Within HISS, the (001) surface of CrAsTe (space group P213) (9.4 Å film) is found to have a computed band gap of 0.83 eV.

Within r2SCAN+D3(BJ), the (100) surface of Mg2Zn3S4Se (space group I-4m2) (film thickness 7.8 Å) (remark: doubtful: it includes the strain energy of another functional's geometry) is found to have a surface energy per unit area of 0.68 J/m².

Mg2Cd2S3Se (space group P3m1) was studied in DFT-HSE06, where its computed widest gap in the density of states around EF equals 2.376 eV and its computed energy separation between the highest filled and lowest empty states equals 2.376 eV.

Within DFT-PBEsol, BaSeAs2O8 (space group C2/m) (remark: doubtful) is found to have a hole conductivity effective mass (directional harmonic mean) of 1.925 m_e.

The (0001) surface of Mg4Zn3 (space group P63/m) (film thickness 6.9 Å) was studied in optPBE-vdW, where its N(E) within ~0.2 eV of EF equals 0.406 states/eV per atom.

Within MACE-MPA-0+D3(BJ) (machine-learned potential), La3CuO6 (space group P2/m) is found to have a shear modulus (VRH average) of 47.99 GPa, an aggregate Young's modulus Y (VRH) of 127.6 GPa, an isotropic Poisson ratio (VRH) of 0.330, an aggregate compressional wave velocity VP of 5.427 km s⁻¹, a polycrystalline transverse sound velocity of 2.734 km s⁻¹ and a θD from elastic constants of 370.9 K.

Within r2SCAN+rVV10, the V_Co (q = 0) defect in Co4PtNi4 (space group I4/mmm) (27-atom cell, chemical potentials of the pure elements) (remark: doubtful: it includes the strain energy of another functional's geometry) is found to have a formation enthalpy of 1.79 eV.

The Ru_Rh (q = 0) defect (site 1 of 2) in RuRh3Al4 (space group Pmmm) (32-atom cell, chemical potentials of the pure elements) was studied in MS0 (remark: doubtful: it includes the strain energy of another functional's geometry), where its formation enthalpy equals 0.77 eV.